DFT results

At the r2SCAN level, Ba7Ca3 (space group Amm2, #38) shows a nearest neighbours (Ba–Ba) of 4.12 Å, a nearest neighbours (Ba–Ca) of 4.12 Å and a nearest neighbours (Ca–Ca) of 4.13 Å.
At the r2SCAN level, Ta3CrB8 (space group P6/mmm) shows a mean Bader basin volume (Ta) of 11.3 Å³, a mean Bader basin volume (Cr) of 8.6 Å³ and a mean Bader basin volume (B) of 8.0 Å³.